Simulation summary

1. Sr-Rh-Ga-Sn compound Sr2Rh4GaSn3 [P-4m2, no. 115]: r2SCAN bulk modulus B_0 101 GPa
2. Ta-Co-Al compound Ta3Co8Al [P3m1, no. 156]: r2SCAN total magnetic moment per atom 1.05 Bohr magnetons per atom
3. magnesium gold aluminum germanide Mg3AuAl3Ge2 [P-62m, no. 189]: r2SCAN plasma energy ħω_p 3.42 eV, √⟨v_F²⟩ 6.39 ×10⁵ m/s, ρλ 27.9 ×10⁻¹⁶ Ω m², lowest Drude plasma frequency 3.35 eV, maximum plasma frequency 3.55 eV, product of resistivity and electron mean free path along the most favourable axis 27.3 ×10⁻¹⁶ Ω m²
4. Ba4TeSe3 [Pmmm, no. 47]: r2SCAN+rVV10 K/μ 1.72, longitudinal wave speed c_L 3.67 km/s, shear wave velocity 2.10 km/s, average elastic wave velocity v_m 2.33 km/s, Debye characteristic temperature 207 K, minimum lattice thermal conductivity κ_min 0.39 W/m-K
5. BaNi(CO3)2 [R-3, no. 148]: r2SCAN+U Weiss temperature -21 K
6. zirconium niobium arsenide ZrNbAs [Pnma, no. 62]: r2SCAN real part of the relative permittivity at 633 nm 4.1, Im(ε) at 633 nm 24
7. C14H14Zr [Cc, no. 9]: r2SCAN+rVV10 out-of-plane hole effective mass (⊥ ab) 14 m0
8. La2Pd2SbAs [P-6m2, no. 187]: r2SCAN plasma energy ħω_p 1.16 eV, √⟨v_F²⟩ 2.50 ×10⁵ m/s, ρλ 126 ×10⁻¹⁶ Ω m², lowest Drude plasma frequency 0.56 eV, maximum plasma frequency 1.37 eV, product of resistivity and electron mean free path along the most favourable axis 93.6 ×10⁻¹⁶ Ω m²
9. CsK2Fe3(P2O7)2Cl [P-1, no. 2]: r2SCAN+U energy above hull (E_hull) 0.0 meV per atom, theoretical density 3.38 g/cm^3
10. Ti-Fe-Ru compound Ti3FeRu4 [P4/mmm, no. 123], Ru-99 Mossbauer data: r2SCAN average Mössbauer isomer shift (IS) referenced to ruthenium metal -0.04 mm/s
11. CdP4O11 [P-1, no. 2]: r2SCAN stiffness coefficient c24 2.7 GPa, stiffness coefficient c25 3.4 GPa, stiffness coefficient c26 -2.5 GPa, stiffness coefficient c34 6.8 GPa, stiffness coefficient c35 7.8 GPa, stiffness coefficient c36 2.1 GPa
12. P4O8 [C2/c, no. 15]: r2SCAN+rVV10 calculated band-gap energy 4.58 eV
13. C8H7BF3K [Pca21, no. 29]: HSE06 calculated band-gap energy 4.12 eV
14. Sr-Cu-Zn compound Sr2CuZn5 [Cmcm, no. 63]: r2SCAN Fermi-level density of states 0.48 per eV per atom
15. strontium lanthanum protactinium sulfide Sr2LaPaS6 [R3, no. 146]: r2SCAN+rVV10 mean Bader effective charge Q_B of Sr 1.57 e, mean Bader effective charge Q_B of La 1.94 e, mean Bader effective charge Q_B of Pa 2.39 e, mean Bader effective charge Q_B of S -1.24 e
16. Ca-Mn-Pb compound Ca5MnPb3 [P63/mcm, no. 193]: r2SCAN Fermi-level density of states 0.32 per eV per atom